First-principles data

When hexagonal MoNi6Si6 [P6/mmm, #191] is calculated with GGA-PBEsol, the calculated band gap E_g is 0.00 eV.
When cubic BaNb2O6Pb [Fm-3m, #225] is calculated with r²SCAN, the calculated band gap E_g is 0.00 eV.
When AlBiO3 [R-3] (-1.2% biaxial strain in the (0001) plane) is calculated with PBEsol+D3(BJ), the calculated band gap E_g is 2.90 eV.
We ran HSE06@PBE on monoclinic GeN4Si2 [P21/m, #11] ([001] axis strained by +1%, remaining dimensions unchanged) and found that its calculated band gap E_g is 4.86 eV.